crystal; space group; system; method; remark; result
O-site Cl dopant in amorphous InGaZnO (In/Ga/Zn = 1/3/6); -; Fermi level at the conduction band edge, reference states ½Cl₂ and ½O₂, oxygen site with original nearest neighbors Ga (1.83 Å) and Zn (1.94, 1.94, 2.40 Å); DFT-r2SCAN; "a learned potential made the glass; not checked against measurements; one site in one model; includes a lasting rearrangement of the glass"; formation energy (charge -1) 3.74 eV
rutile TiO2; -; (111) film strained 25% of the way to the lattice of RuO2, space group Imma, the ideal rutile cell's axes a ≤ b; DFT-PBEsol; the same calculation in PBEsol on the r2SCAN+rVV10 structure missed its lab check; "optical permittivity along a 7.29; optical permittivity along b 7.29; optical permittivity along c 8.75"
scandium impurity at the Σ5 (310)[001] symmetric tilt boundary in fcc copper; -; areal solute density 1.24 atoms/nm²; DFT-r2SCAN; this method missed its lab check; segregation energy from its most stable site in bulk Cu (negative if bound) (most stable site) -1.44 eV
the gas-phase ion-pair formation e⁻ + SiHF2I → SiHFI⁺ + F⁻ + e⁻; -; -; PBE0-D3(BJ)//ωB97X-D3(BJ); not checked against measurements; thermochemical threshold energy at 0 K 11.00 eV
IrIn₂; Fddd; r2SCAN-relaxed structure, a < b < c; PBEsol + Boltzmann transport with a constant mean free path; not checked against measurements; "transverse orbital magnetoresistance Δρ/ρ (averaged over three axes, with field times mean free path at 100 T nm) 3.6 %; transverse orbital magnetoresistance Δρ/ρ (averaged over three axes, with field times mean free path at 1000 T nm) 79 %; longitudinal orbital magnetoresistance Δρ/ρ (averaged over three axes, with field times mean free path at 100 T nm) 1.9 %; longitudinal orbital magnetoresistance Δρ/ρ (averaged over three axes, with field times mean free path at 1000 T nm) 32 %"
gas-phase reaction Mo(EtCp)2H2 → Mo(EtCp)H2 + EtCp; -; -; a collision-limit estimate on PBE0-D3(BJ); "not checked against measurements; a ground state's spin is unsure"; "log10 of an upper bound on the high-pressure rate constant in s⁻¹ (200 °C) -28.6; log10 of an upper bound on the high-pressure rate constant in s⁻¹ (300 °C) -19.5; log10 of an upper bound on the high-pressure rate constant in s⁻¹ (400 °C) -13.0"
OH-terminated amorphous HfO₂ (6.7 OH nm⁻²); -; MoO2Br2 adsorbed, 1.19 nm² periodic slab model; r²SCAN+rVV10; one patch of a glass that a learned potential made; "shortest distance from the molecule's O to the surface's Hf 2.26 Å; shortest distance from the molecule's Mo to the surface's O 2.12 Å; elongation of the molecule's most stretched Mo-Br bond on adsorption 10 %; net Bader charge of the adsorbed molecule -0.20 e"
ordered Hf₀.₅Zr₀.₅O₂; Pc; Ga diffusing interstitially, an ordered alloy, path: the lowest for long-range travel along one line, charge +1; DFT-r2SCAN; "a rival form or path lies close; not checked against measurements"; "migration volume (positive if pressure raises the barrier) 9.4 Å³; slope of the migration barrier with tensile biaxial strain in the (001) plane -221 meV/%; slope of the migration barrier with tensile strain under uniaxial stress along [100] -66 meV/%"
Pt; Fm-3m; cleavage through a sheet of Si on Pt sites in the (111) plane, 3.72 Si per nm² or 1 per 4 primitive cells of the plane, neutral cell, cut between atomic planes 2.27 Å apart; DFT-r2SCAN; a lower, probably false magnetic state was set aside; "traction (at a rigid opening of 0.25 Å) 24.4 GPa; traction (at a rigid opening of 0.45 Å) 28.4 GPa; traction (at a rigid opening of 0.65 Å) 26.2 GPa; traction (at a rigid opening of 0.9 Å) 20.8 GPa; traction (at a rigid opening of 1.4 Å) 10.8 GPa; traction (at a rigid opening of 2.2 Å) 3.33 GPa"
interstitial H in a stack of amorphous Ta₂O₅ between TiN(001) electrodes with 5.2 extra O per nm²; -; 2.4 Å from the outermost electrode layer at interface 1, areal density 8.6×10¹³ cm⁻²; LAK; "one site in one model; only its sign was checked against measurements"; shift of the electron barrier (positive if the effective work function rises) -0.12 eV
initially clean monoclinic ZrO₂(1̄11) with 1.5 HF per nm² adsorbed; -; removal of one surface atom as H2O(g), in-plane supercell area: 1.33 nm2; rev-vdW-DF2//r²SCAN+rVV10; "not checked against measurements; an upper bound"; removal energy (at the easiest site found, with any ligands taken from the surface) 1.93 eV
perovskite (SrTiO₃)_4 containing 1 substitutional Ba at Sr positions; -; cell relaxed at zero pressure; r²SCAN+rVV10; "not checked against measurements; a lower form of the perovskite cell exists"; energy relative to 0.75 perovskite SrTiO3 + 0.25 perovskite BaTiO3 23.3 meV per formula unit
4H-SiC; P63mc; Er on C's site, on the 2a site with 4 Si neighbours at a mean 1.89 Å; DFT-HSE06; "the host's gap may be too narrow; not checked against measurements; 4f levels left out"; "transition level above valence band (+1/-1) 2.55 eV; transition level below conduction band (+1/-1) 0.59 eV"
the gas-phase dissociative electron attachment e⁻ + TaCl(NMe2) → Ta(NMe2)⁻ + Cl; -; -; B2GP-PLYP-D3(BJ)//ωB97X-D3(BJ); "not checked against measurements; a ground state's spin is unsure"; thermochemical threshold energy at 0 K 4.97 eV
amorphous In-Ga oxide (In:Ga = 1:1); -; "O atom (bonded to 3 In and 1 Ga; 3.33 Å from the defect) at an O vacancy holding one H (charge -1; as H on metal; the missing O was bonded to 3 In and 1 Ga; nearest metals Ga at 1.7 Å, In at 1.8 Å, In at 2.5 Å, Ga at 3.6 Å and Ga at 3.7 Å)"; HSE06 on r²SCAN geometries; "such values missed their lab check; a learned potential made the glass; metals trap two of the electrons, and in HSE06 such forms are almost never as stable as charge +1"; quadrupole coupling C_Q of ¹⁷O -1.42 MHz
a-SiCN:H with 39 at.% H (modeled as Si₃₆N₂₂C₂₈H₅₄); -; reaction Si-N + HBr → Si-Br + H-N of one molecule with one Si-N bond, for cleavage of one 1.76 Å bond selected for low transition-state energy, the Si under attack bound to 1 H, 1 N and 2 C, the leaving N to 3 Si at 112° and 128° from the bond; PBE0-D3(BJ) on r²SCAN+rVV10 geometries; "barely checked against measurements; the glass is a bond-switching model; probably about 0.2 eV too low, to judge by coupled cluster on molecules; the molecule is no longer intact at the start; a higher saddle may lie on the way"; activation barrier (from the molecule's lowest state beside the bond) 0.71 eV